Calculated properties

| Crystal | Space group | Method | Elastic Debye temperature θ_D [K] | measured |
|---|---|---|---|---|
| WMo2N3 (tungsten molybdenum nitride) | P63/mmc, No. 194 | SevenNet-0 (machine-learned potential) | 523.6 | - |
| HfVO4 (hafnium vanadium oxide) | Pmn21, No. 31 | CHGNet 0.3.0 (machine-learned potential) | 312.3 | - |
| HfMoN2 (hafnium molybdenum nitride) | P-6m2, No. 187 | DFT-PBE | 592.3 | - |
| Co (cobalt metal) | Fm-3m, No. 225 | PET-OMat-S (machine-learned potential) | 491.5 | Debye temperature 410 K (cubic) |
| TaSiC2 | R3m, No. 160 | DFT (r2SCAN) | 525.8 | - |
| Mg2TiGeO6 | R3, No. 146 | DFT-PBE | 680.5 | - |
| TlPb intermetallic | R-3m, No. 166 | DFT-PBE | 93.86 | - |
| ScH2F | P4/mmm, No. 123 | AM05 | 456.3 | - |